DFT results

When monoclinic Si4Ge7C5 in Pm, No. 6 is calculated with HSE06 (remark: doubtful: it includes the strain energy of another functional's geometry), the heat of formation is 0.6 eV atom⁻¹.

We ran r2SCAN on trigonal Hg3Mg5S7Se in P3m1, No. 156 and found that its heat of formation is -1.1 eV atom⁻¹.

We ran PET-MAD-S 1.6 (machine-learned potential) on tetragonal BaCaP in P4/nmm, No. 129 and found that its heat of formation is -1.0 eV atom⁻¹.

When tetragonal ZrPtO4 in I41md, No. 109 is calculated with HSE06, the heat of formation is -2.0 eV atom⁻¹.

We ran r2SCAN on orthorhombic In2AlSbAs2 in Imm2, No. 44 and found that its heat of formation is -0.4 eV atom⁻¹.

We ran rVV10 on monoclinic HfV2SnS8 in P2/m, No. 10 (ferromagnetic) and found that its heat of formation is -1.0 eV atom⁻¹.

When trigonal Ge2Sb2Se5 in P-3m1, No. 164 (P-3m1 chemical order, 14% hetero-pairs) is calculated with r²SCAN+rVV10, the heat of formation is -0.2 eV atom⁻¹.

We ran r2SCAN on tetragonal HfVMoGa4 in I-4m2, No. 119 and found that its heat of formation is -0.4 eV atom⁻¹.

We ran PBEsol on orthorhombic Ta2Co3NiSi4 in C222, No. 21 and found that its heat of formation is -0.6 eV atom⁻¹.

When rhombohedral Ga7AlN2Sb6 in R3m, No. 160 is calculated with r2SCAN, the heat of formation is 0.0 eV atom⁻¹.

We ran PBEsol on Hg2CdTe3 in P-3m1 and found that its heat of formation is -0.1 eV atom⁻¹.

We ran MACE-MPA-0 (machine-learned potential) on trigonal NiAgPd2Sn2 in P3m1, No. 156 and found that its heat of formation is -0.3 eV atom⁻¹.

When rhombohedral MgHg6S7 in R3m, No. 160 is calculated with r2SCAN, the heat of formation is -0.4 eV atom⁻¹.

When VPbO2 in R-3m is calculated with r2SCAN, the heat of formation is -1.9 eV atom⁻¹.

We ran r2SCAN on tetragonal WGe2 in I4/mmm, No. 139 and found that its heat of formation is 0.1 eV atom⁻¹.

We ran PBEsol on Cr2VNb2N5 in P-1 (P-1 order) (remark: doubtful) and found that its heat of formation is -0.9 eV atom⁻¹.

We ran RPA@PBEsol on CrW3C2N2 in P3m1 (remark: doubtful: it includes the strain energy of another functional's geometry) and found that its heat of formation is -0.2 eV atom⁻¹.

We ran r2SCAN on V5Ga2C3 in R-3m and found that its heat of formation is -0.6 eV atom⁻¹.

When Ba2LuTaO6 in P4/mmm is calculated with TPSS (remark: doubtful: it includes the strain energy of another functional's geometry), the heat of formation is -3.2 eV atom⁻¹.

We ran HSE06 on monoclinic AgCu2AsSe3S in Cm, No. 8 (remark: doubtful: it includes the strain energy of another functional's geometry) and found that its heat of formation is -0.2 eV atom⁻¹.

When hexagonal TiCo6Ge6 in P6/mmm, No. 191 is calculated with PBEsol, the heat of formation is -0.4 eV atom⁻¹.

We ran HSE06 on LuGaAl2O6 in P4/mmm (remark: doubtful: it includes the strain energy of another functional's geometry) and found that its heat of formation is -2.4 eV atom⁻¹.

When monoclinic Lu2Si2S7 in C2/m, No. 12 is calculated with HSE06, the heat of formation is -1.2 eV atom⁻¹.

We ran r2SCAN on cubic LaNi4Ag in F-43m, No. 216 and found that its heat of formation is -0.1 eV atom⁻¹.